Computed values

[GGA-PBE] MgCdSn2O6 in #146, Mg_Sn^× center (site 1 of 2), 40 atoms per supercell: average displacement of first-nearest-neighbor atoms away from the defect site = 0.019 Å, largest atomic shift in the host crystal = 0.103 Å
[GGA-PBEsol] Cu2ZnHfS4 in #82, Zn_Hf^× center, 32 atoms per supercell: average displacement of first-nearest-neighbor atoms away from the defect site = -0.075 Å, largest atomic shift in the host crystal = 0.105 Å
[GGA-PBEsol] SnGeSi14 in Cm, neutral Si vacancy (site 5 of 10), 32-atom cell: average displacement of first-nearest-neighbor atoms away from the defect site = -0.371 Å, largest atomic shift in the host crystal = 1.129 Å
[r²SCAN] Ga5AlSb6 in #156, V_Sb^× center (site 5 of 6), 36 atoms per supercell: average displacement of first-nearest-neighbor atoms away from the defect site = -0.506 Å, largest atomic shift in the host crystal = 0.794 Å
[GGA-PBEsol] Ga3AsSb2 in P3m1, neutral Ga-on-As antisite, 24-atom cell: average displacement of first-nearest-neighbor atoms away from the defect site = -0.049 Å, largest atomic shift in the host crystal = 0.076 Å
[GGA-PBEsol] TaWCo6 in #123, W_Co^× center (next to 8 Co and 4 W), 32-atom supercell at -3.6% (001) epitaxial strain: average displacement of first-nearest-neighbor atoms away from the defect site = 0.055 Å, largest atomic shift in the host crystal = 0.084 Å
[PBE+D3(BJ)] HfNCl in R-3m, neutral Cl vacancy, 24-atom cell: average displacement of first-nearest-neighbor atoms away from the defect site = 0.001 Å, largest atomic shift in the host crystal = 0.069 Å
[r²SCAN] In3Ga2AlN6 in Cm, neutral Ga-on-In antisite (site 2 of 3), 36-atom cell: average displacement of first-nearest-neighbor atoms away from the defect site = -0.154 Å, largest atomic shift in the host crystal = 0.169 Å
[r²SCAN] ZrRuP in P31m, neutral Ru-on-P antisite (next to 6 Ru and 3 Zr), 27-atom cell: average displacement of first-nearest-neighbor atoms away from the defect site = 0.039 Å, largest atomic shift in the host crystal = 0.163 Å
[GGA-PBEsol] Pb2SnTiO6 in #99, Sn_Pb^× center (12-fold site), 30 atoms per supercell: average displacement of first-nearest-neighbor atoms away from the defect site = -0.009 Å, largest atomic shift in the host crystal = 0.057 Å
[GGA-PBEsol] SnSi4Ge5 in #44, Sn_Ge^× center (site 1 of 5), 30 atoms per supercell: average displacement of first-nearest-neighbor atoms away from the defect site = 0.124 Å, largest atomic shift in the host crystal = 0.125 Å
[GGA-PBEsol] GeSiO4 in #14, V_O^× center (next to 1 Ge and 2 Si), 36 atoms per supercell: average displacement of first-nearest-neighbor atoms away from the defect site = -0.035 Å, largest atomic shift in the host crystal = 0.307 Å